Computed values

| Formula | Case | Functional | Remark | Free-carrier optical mass for light polarised along c (rigid-band host, equal electron concentration) [m_e] | Optical effective mass perpendicular to the c axis (undoped host, rigid bands, same electron concentration) [m_e] |
|---|---|---|---|---|---|
| Zn$_{2}$SnO$_{4}$ (P$_{4122}$) with 3.12% of the Zn atoms replaced by Ce (7.7×10²⁰ cm⁻³) | neutral impurity under periodic boundary conditions, site surrounded by 4 O, cell held at the undoped r2SCAN lattice, without spin-orbit coupling | r²SCAN | the same calculation in HSE06 missed its lab check; the relaxation didn't fully converge | 0.403 | 0.397 |